Simulation summary

hybrid DFT (HSE06) run on gallium(III) nitride, vacancy–Li complex (V_{N}–Li_{Ga}), charge 0, spin 1/2, about Cs symmetry, nucleus: Li with 3 N at 1.95 to 1.96 Å, part of the defect, 3.51 Å from the atom with the most spin (remark: this charge is never the stable one) finished: ⁷Li isotropic hyperfine coupling constant = -1.06 MHz, axial component b of the ⁷Li hyperfine tensor (A∥ = A_iso + 2b) = 1.19 MHz, ⁷Li quadrupole coupling constant (QCC) = -0.43 MHz, nuclear quadrupole coupling asymmetry η = 0.01, local spin population from Voronoi analysis = 0.057 electrons, N_p↑ − N_p↓ in the atom's PAW sphere = 0.001 electrons
r2SCAN+rVV10 run on otherwise bare NiSi(010) slab (Pnma, with b the smallest lattice parameter) carrying 14.2 N adatoms per nm², cell area 1.13 nm² (remark: a rebuilt layer, which a real surface needn't reach; the starting surface has a lower form) finished: initial mean Bader charge of surface Ni later bonded to 1 added N = -0.39 e, avg. Bader partial charge, surface Ni carrying 1 added N, after modification = -0.31 e, starting mean length of the surviving Ni–Si back bonds at surface Ni to which 1 added N will be bonded = 2.362 Å, mean interatomic distance along intact Ni–Si back bonds in the modified surface, for surface Ni binding 1 added N = 2.349 Å
RPBE on r2SCAN geometries run on H-Si(100)(2×1) with one Si-H bond on each dimer atom, one impact of a neutral 25 eV Ne atom, incident along the surface normal, on a trajectory passing 1.92 Å from the Si atom 1.2 Å below the top and 0.14 Å from the Si atom 2.5 Å below the top, substrate at 0 K, at the moment of maximum force on the projectile (remark: not checked against measurements; one trajectory, not a mean) finished: E_pot relative to the resting slab plus the isolated projectile = 16.70 eV
DFT (r2SCAN) run on zinc blende silicon carbide, C–B complex (C_{Si}–B_{Si}), 3C polytype, charge 0, Cs symmetry, local vibrational mode: the 5th highest of 6, in a phonon gap (remark: its lab check passed, but had no case like this) finished: harmonic vibrational frequency shift on substituting ¹³C for the defect's ¹²C = -3.7 cm-1